PBEsol + Landauer transport run on C at the Σ13(431)[-111] symmetric tilt GB in bcc W, interstitial impurity, 3.91 impurity atoms per nm² (remark: the same calculation in r2SCAN missed its lab check on pure metals' clean boundaries; the solute changed the boundary's structure; the functionals differ widely on the added resistance; may not be converged) finished: additional specific resistance due to the solute = 0.060 fΩ m², area-specific resistance = 1.38 fΩ m², mean electron reflectivity = 55.6 %, Landauer conductance per unit area = 0.4026 ×10¹⁵ S/m²
G0W0@ωB97X-D3(BJ)//ωB97X-D3(BJ) run on gaseous FeI(CO)2, name: dicarbonyliodoiron (remark: not checked against measurements) finished: ionisation energy of occupied level 19, counted from the highest, degenerate levels grouped = 36.1 eV
PBEsol on HSE06 geometries run on monoclinic HfO2 in P21/c, Y on Hf's site next to interstitial Li, charge +1, spin 1/2, about C1 symmetry, nucleus: Hf with 7 O at 2.03 to 2.23 Å, 2.23 Å from the atom with the most spin (remark: a lower, rearranged state exists) finished: integrated spin magnetization in the atom's Voronoi volume = -0.008 electrons
r2SCAN molecular dynamics run on (2×1)-reconstructed Si0.5Ge0.5(100) surface with one H bonded to each dimer atom and 4.9 HF per nm² added afterward, recoil ejection of SiF3 from the surface, individual trajectory after a 4.797 eV surface-normal kick toward the vacuum on SiF3 as a whole, linked to the slab by 1 Si–Ge bond, its Si located 1.44 Å below the uppermost atom, 1.22 nm² cell at 0 K (remark: may be off, as the trajectory didn't conserve energy well) finished: off-normal angle of the SiF3(GeH2) trajectory as it gets clear of the surface = 64 deg, surface-parallel component of the SiF3(GeH2) translational energy at escape = 0.57 eV, rovibrational kinetic energy of SiF3(GeH2) as it clears the surface = 0.40 eV, substrate kinetic energy as SiF3(GeH2) escapes from the surface = 0.68 eV, largest slab-atom displacement at the moment the ejected SiF3(GeH2) comes clear = 1.08 Å
HSE06-D3(BJ)//r2SCAN+rVV10 run on β-Si3N4(0001) with 6.0 NH2 and 6.0 NH per nm², reaction N-Zr(NMe2)3* + N2H4 → N-Zr(NMe2)2(NHNH2)* + HNMe2 (co-reactant's ligand exchange; following N-H* + Zr(NMe2)4 → N-Zr(NMe2)3* + HNMe2; the grafted Zr is bonded to one NH and one NH2 of the surface), 1.50 nm² cell finished: calculated E_gap (thin slab, incl. surface states, before reaction) = 3.81 eV, E_HOMO − E_vac of the slab before the reaction step = -4.87 eV, lowest unoccupied orbital energy of the unreacted slab on the vacuum scale = -1.07 eV, calculated E_LUMO − E_HOMO of the thin slab in the TS configuration (surface states counted) = 3.87 eV, calculated thin-slab band gap including surface states after the reaction and removal of any gaseous product = 3.74 eV, slab HOMO energy vs. vacuum after reaction (any gas-phase product removed) = -4.79 eV
PBEsol ΔSCF on r2SCAN+rVV10 geometries run on clean (111) surface of iridium, C atom (bonded to 3 H and O; one of 4 alike) of intact adsorbed Ti(OMe)4, θ = 0.98 nm⁻² (remark: its lab check passed, but had no case like this) finished: BE(C 1s) relative to the Fermi edge with single-line experimental calibration = 285.87 eV
DFT (r2SCAN) run on Ga-decorated Mo(110)–bcc Ta(110) coincidence interface, substituting on the most compressed Mo site, solute coverage 1 atom/0.63 nm², coincidence of 9:8 surface cells, twist angle 19.5°, in-plane strain in Ta of 1.1% and 1.1% (remark: not checked against measurements; an idealized interface, with no sites tried inside the Ta; an atom of the conductor has entered the other material) finished: solute segregation energy, referenced to a substitutional site in bulk Mo (negative values favour segregation) = 0.10 eV
HSE06 on r2SCAN geometries run on InSb (F-43m) with N replacing 3.12% of the Sb atoms (4.5×10²⁰ cm⁻³), periodic doping, neutral charge state, lattice vectors held at pristine r2SCAN+rVV10 values, SOC off (remark: this method missed its lab check; the doped cell's gap is inverted; the doped cell is a semimetal) finished: calculated Eg(doped) − Eg(undoped), taken between host-like band edges = -0.514 eV
hybrid DFT (HSE06) run on HfSiO4 in I41/amd, N on O's site next to a vacancy of O, in its lowest form at each charge (remark: the supercell may bias an open shell's anisotropy; not checked against measurements) finished: variation in defect formation energy with Fermi level at the top of the valence band, charge state +2, isotropic volume change of -1.5% = 95 meV, variation in defect formation energy with Fermi level at the top of the valence band, charge state +2, isotropic volume change of +1.5% = -103 meV, change in defect formation energy at -2% biaxial strain in the (001) plane for charge state +2, with the Fermi level at the VBM = 196 meV, change in defect formation energy at +2% biaxial strain in the (001) plane for charge state +2, with the Fermi level at the VBM = -211 meV, formation enthalpy change of the defect in charge state +2 with uniaxial loading along [100] to -1% strain, preferred orientation, Fermi energy at the valence-band edge = -67 meV, formation enthalpy change of the defect in charge state +2 with uniaxial loading along [100] to +1% strain, preferred orientation, Fermi energy at the valence-band edge = -175 meV
harmonic transition-state theory on optB88-vdW//rev-vdW-DF2 run on elementary step CH2* → CH* + H* on IrAl(110) (Al/Ir termination, Al(CH3) precoverage 5.9 nm⁻²), slab area 1.02 × 10⁻¹⁴ cm² per cell (remark: the same calculation in rev-vdW-DF2 missed its lab check on clean surfaces' barriers; the layer rearranges into a higher form than its reference, and a lower one may exist; may be too fast, as any rise to the separated fragments isn't counted) finished: log10 k_fwd (s⁻¹) at 200 °C = 5.9, log10 k_fwd (s⁻¹) at 300 °C = 7.2, log10 k_fwd (s⁻¹) at 400 °C = 8.1
HSE06 on r2SCAN geometries run on amorphous Ga-Zn oxide (Ga:Zn = 2:1), Ga atom (bonded to 5 O; 2.58 Å from the defect) at interstitial H (charge -1; as a hydroxyl; nearest metals Ga at 2.4 Å, Ga at 2.6 Å, Ga at 2.8 Å, Ga at 2.9 Å and Ga at 3.1 Å) (remark: such values missed their lab check; a learned potential made the glass; metals trap two of the electrons) finished: quadrupole interaction constant C_Q of the ⁷¹Ga nucleus = -17.3 MHz
r2SCAN ΔSCF run on monoclinic zirconia, Ge–Ge defect pair (GeZr–GeZr), charge 0, atom: Ge with 5 O at 1.83 to 1.95 Å, part of the defect (remark: such values missed their lab check) finished: ΔEB(Ge 2p) relative to Ge_Zr (q = 0) = 0.04 eV, Ge 2p initial-state CLS vs. Ge_Zr (q = 0) = 0.01 eV, final-state contribution to the Ge 2p core-level shift relative to Ge on the Zr site in charge state 0 = 0.03 eV